Simulation summary

Task: estimate the r2SCAN meta-GGA result for an O atom (bonded to 1 In, 2 Ga and 1 Zn; 3.69 Å from the defect) at an O vacancy (charge 0; the missing O was bonded to 1 Ga and 2 Zn; nearest metals Zn at 1.4 Å, Zn at 1.6 Å, Ga at 1.6 Å, Zn at 3.5 Å and Ga at 3.6 Å) in a-InGaZnO4 (low density, 5.24 g/cc) (remark: not checked against measurements; a learned potential made the glass; with the core hole its sign may differ).
Answer: initial-state O 1s binding-energy shift (relative to its element's mean in the defect-free film) -0.15 eV and initial-state O 1s binding-energy shift (relative to the same atom without the defect) 0.00 eV